Simulation summary

Formula & System & Functional & GeF displacement along the outward normal at t = 155.4 fs [Å] & GeF displacement along the outward normal at t = 191.36 fs [Å] \\
\hline
pristine Ge(100) in the p(2×2) buckled-dimer reconstruction after an uptake of 6.3 F atoms nm⁻² & recoil ejection of GeF from the surface, COM kick to GeF along the outward normal, E$_{recoil}$ = 6.209 eV, 3 Ge-Ge bonds to slab, group's Ge at depth 1.64 Å from topmost atom, A$_{cell}$ = 1.28 nm², T = 0 K, one run & r2SCAN molecular dynamics & 3.52 & 4.03 \\